First-principles data

## Cd2HgZnSe3S [Pmm2], +2.4% biaxial strain in the (001) plane, other dimensions held
M06-SX results
computed band gap Eg: 1.19 eV